Calculated properties

optB88-vdW//rev-vdW-DF2 gives the reaction Ru(acac)2(CO)2(g) + 3/2 [Al(N(CH3)2)3]2(g) → RuAl(s) + 2 Al(N(CH3)2)2(acac)(g) + 5 CH3NCH2(g) + 2 CO(g) + 5/2 H2(g) (acac: acetylacetonate) (remark: this method missed its lab check, putting depositions too far uphill) a ΔE_rxn (electronic) of 7.24 eV, a reaction free energy at 200 °C with each gas at 1 bar of -0.75 eV, a reaction free energy at 300 °C with each gas at 1 bar of -2.17 eV and a reaction free energy at 400 °C with each gas at 1 bar of -3.60 eV.

r2SCAN+rVV10//rev-vdW-DF2 gives the reaction 1/2 [Cu(iPr-amd)]2(g) + 7/2 [Al(CH3)2Cl]2(g) + 7/2 H2(g) → CuAl2(s) + Al(iPr-amd)(CH3)2(g) + 4 Al(CH3)3(g) + 7 HCl(g) (iPr-amd: N,N'-diisopropylacetamidinate) (remark: this method missed its lab check, putting depositions too far uphill) a ΔE_rxn (electronic) of 10.93 eV, a reaction free energy at 200 °C with each gas at 1 bar of 7.01 eV, a reaction free energy at 300 °C with each gas at 1 bar of 6.24 eV and a reaction free energy at 400 °C with each gas at 1 bar of 5.49 eV.

rev-vdW-DF2 gives the reaction Rh(EtCp)(chd)(g) + 57/2 N2O(g) → Rh(s) + 13 CO2(g) + 6 H2(g) + 57/2 N2(g) + 5/2 H2O(g) (chd: 1,3-cyclohexadiene) (remark: this method missed its lab check, putting depositions too far uphill) a ΔE_rxn (electronic) of -64.94 eV, a reaction free energy at 200 °C with each gas at 1 bar of -81.32 eV, a reaction free energy at 300 °C with each gas at 1 bar of -84.25 eV and a reaction free energy at 400 °C with each gas at 1 bar of -87.24 eV.

RPBE//rev-vdW-DF2 predicts that the reaction Co(iPr-dad)2(g) + 4 SiH3Cl(g) → CoSi2(s) + 8/3 CH3CCH(g) + 2 SiCl2(g) + 2 CH3CN(g) + C2H4(g) + 2 HCN(g) + 32/3 H2(g) (iPr-dad: 1,4-diisopropyl-1,4-diazabutadiene) (remark: this method missed its lab check, putting depositions too far uphill) has a ΔE_rxn (electronic) of 10.74 eV, a reaction free energy at 200 °C with each gas at 1 bar of -1.77 eV, a reaction free energy at 300 °C with each gas at 1 bar of -3.97 eV and a reaction free energy at 400 °C with each gas at 1 bar of -6.19 eV.